Computed values

DFT (r2SCAN) gives monoclinic Hf₃CoBi (space group P2₁/m) a density of states at the Fermi level of 0.66 per eV per atom.

DFT (r2SCAN) predicts that orthorhombic TiPdIn₂ (space group Cmcm) has a density of states at the Fermi level of 0.36 per eV per atom.

DFT (r2SCAN) predicts that monoclinic Rb₅F₆ (space group C2/m) has a density of states at the Fermi level of 1.12 per eV per atom.

DFT (r2SCAN) gives Ti6CO2 (space group Pnnm) a density of states at the Fermi level of 0.71 per eV per atom.

DFT (r2SCAN) predicts that ScCu4P2 (space group R-3m) has a density of states at the Fermi level of 0.18 per eV per atom.

DFT (r2SCAN) gives orthorhombic Mg₂Hg (space group Pnma) a density of states at the Fermi level of 0.34 per eV per atom.

DFT (r2SCAN) predicts that orthorhombic PrCuGe₂ (space group Cmcm) has a density of states at the Fermi level of 0.22 per eV per atom.

DFT (r2SCAN) gives cubic Li₂PdIn (space group F4̄3m) a density of states at the Fermi level of 0.35 per eV per atom.

DFT (r2SCAN) predicts that monoclinic BaGaN (space group C2/m) has a density of states at the Fermi level of 0.24 per eV per atom.

DFT (r2SCAN) predicts that tetragonal SrCa₂LaPt (space group P4/mmm) has a density of states at the Fermi level of 0.56 per eV per atom.

DFT (r2SCAN) predicts that tetragonal InGa₆ (space group P4/nbm) has a density of states at the Fermi level of 0.43 per eV per atom.

r2SCAN+rVV10 predicts that tetragonal TiSiTe (space group P4/nmm) has a density of states at the Fermi level of 0.32 per eV per atom.

DFT (r2SCAN) predicts that tetragonal Rh₅AuIn₄ (space group P4/mmm) has a density of states at the Fermi level of 0.38 per eV per atom.

DFT (r2SCAN) gives Pd9ZnIn2 (space group P4/mmm) a density of states at the Fermi level of 0.84 per eV per atom.

DFT (r2SCAN) gives Mo2Ni5Pt5 (space group C2/m) a density of states at the Fermi level of 0.85 per eV per atom.

DFT (r2SCAN) predicts that hexagonal HfIr₆Si₄ (space group P6̄m2) has a density of states at the Fermi level of 0.41 per eV per atom.

DFT (r2SCAN) predicts that Zr8Co2Ni (space group C2/m) has a density of states at the Fermi level of 0.78 per eV per atom.

DFT (r2SCAN) gives tetragonal MoRh₆Pt (space group P4/mmm) a density of states at the Fermi level of 1.03 per eV per atom.

DFT (r2SCAN) predicts that orthorhombic Y₂Si₃ (space group Cmcm) has a density of states at the Fermi level of 0.36 per eV per atom.

DFT (r2SCAN) gives orthorhombic MoCrFe (space group Imma) a density of states at the Fermi level of 1.03 per eV per atom.

DFT (r2SCAN) gives orthorhombic Y₂Cu₅Ga₃ (space group Ibam) a density of states at the Fermi level of 0.49 per eV per atom.

DFT (r2SCAN) predicts that tetragonal Sr₂MgAu₄Sn₃ (space group P4̄m2) has a density of states at the Fermi level of 0.42 per eV per atom.

DFT (r2SCAN) gives monoclinic Pd₂Au₃Zn₄ (space group C2/m) a density of states at the Fermi level of 0.23 per eV per atom.

DFT (r2SCAN) gives orthorhombic RbAu₃Ga₂ (space group Pnma) a density of states at the Fermi level of 0.28 per eV per atom.